First-principles data

| Crystal | System | Theory | Remark | Result |
|---|---|---|---|---|
| α-cristobalite SiO2(101) surface with 4.9 single silanol groups/nm² | reaction Al-O-H* + ZrCl4 → Al-O-ZrCl3* + HCl (next cycle's ligand exchange; following O-H* + AlMe3 → O-AlMe2* + CH4 and then O-AlMe2* + H2O → O-AlMe(OH)* + CH4 and then O-AlMe(OH)* + H2O → O-Al(OH)2* + CH4; the grafted Al is bonded to one O and one OH of the surface), computational cell spanning 1.63 nm^2 | transition-state theory on RPBE//r2SCAN+rVV10 | r2SCAN+rVV10 missed its lab check on barriers; the starting surface has a lower form | decadic logarithm of the unimolecular rate constant (s⁻¹) for reaction of the adsorbed complex at 100 °C 3.3; decadic logarithm of the unimolecular rate constant (s⁻¹) for reaction of the adsorbed complex at 200 °C 5.4; decadic logarithm of the unimolecular rate constant (s⁻¹) for reaction of the adsorbed complex at 300 °C 6.7; decadic logarithm of the unimolecular rate constant (s⁻¹) for reaction of the adsorbed complex at 400 °C 7.6 |
| reaction 1/2 [Cu(Me-amd)]2(g) + 1/2 chd(g) → Cu(s) + HMe-amd(g) + 1/2 C6H6(g) | HMe-amd: N,N'-dimethylacetamidine, Me-amd: N,N'-dimethylacetamidinate, chd: 1,3-cyclohexadiene | ωB97M(2) with measured sublimation enthalpies | the same calculation in ωB97M-V missed its lab check | 298 K reaction enthalpy -0.41 eV |
| SiO2 on (001) silicon (model 2) | Si dangling bond (backed by three Si, a model of the Pb1 centre) near the interface, 1.1 Å into the Si from interface 2, total charge 0, reaction: Si• + HF → Si-F + H | HISS | one path at one site in one model; the released atom ends up bonded, not free; an end point may not be fully relaxed; the products have a lower arrangement; not checked against measurements | final-state energy, E_FS, with the bare neutral dangling bond and HF in the gas phase as the energy zero -0.09 eV |
| c-silicon | complex formed by a Co interstitial defect and Zn at a substitutional site (Co_i–Zn_Si), charge 0, spin 1/2, about Cs symmetry, nucleus: Zn with 4 Si at 2.29 to 2.60 Å and 1 Co at 2.40 Å, part of the defect, 2.4 Å from the atom with the most spin | DD-PBE0 on HSE06 geometries | the ground state is unsure; may be spin-contaminated | spin density integrated over the atom's Voronoi cell -0.006 electrons |
| Al(111) with no preadsorbed species | band of the rock of CH3 bonded to N (the 3rd highest in wavenumber of 4 such; 2 modes per cell) at the reacting site after the step SiMe3(NMe2) → SiMe3* + NMe2*, slab model with a cell area of 1.1 nm² | rev-vdW-DF2 | not checked against measurements; the product may have lower forms | per-cell infrared absorption intensity for light polarized normal to the surface 0.0 km/mol |
| Ga-Zn-O in the amorphous phase (Ga:Zn at. ratio 1:1) | O atom (bonded to 1 Ga and 3 Zn; 3.25 Å from the defect) at an O vacancy holding one H (charge +1; as H on metal; the missing O was bonded to 2 Ga and 1 Zn; nearest metals Zn at 1.9 Å, Ga at 2.0 Å, Ga at 3.1 Å, Zn at 3.3 Å and Zn at 3.5 Å) | LAK on r2SCAN geometries | such values missed their lab check; a learned potential made the glass | ¹⁷O quadrupole coupling C_Q (eQV_zz/h) 2.45 MHz |
| H-saturated Ge(100)-(2×1) dimer surface, one H per dimer atom | reaction Ge-H* + GaMe3 → Ge-Me* + GaHMe2 (ligand's swap with surface hydrogen), 1.28 nm² simulation cell | rev-vdW-DF2//r2SCAN+rVV10 | not checked against measurements | pre-reaction adsorption energy, negative when bound -0.45 eV; reaction energy with both reactants and products at infinite separation 0.00 eV; product-complex energy relative to the separated reactants (products adsorbed, not yet desorbed) -0.39 eV; product desorption energy 0.39 eV |
| SiH3(NiPr2) adsorbed on bare monoclinic HfO2(001) | coverage 0.95 per nm², intact | r2SCAN+rVV10 | not checked against measurements; the surface is metastable, as it has a lower form; at best metastable, as a reacted form is lower in r2SCAN+rVV10; a bond of the surface opens | adsorption energy, defined as E(adsorbate/surface) − E(surface) − E(free adsorbate) -2.29 eV |